Simulation summary

Formula	Symmetry	System	Method	Remark	Highest Γ-point phonon frequency [cm⁻¹]
TiMo3Se2Te6	P3m1, #156	uniaxial strain ∥ [1-100]: -2%	rVV10	without LO-TO splitting	302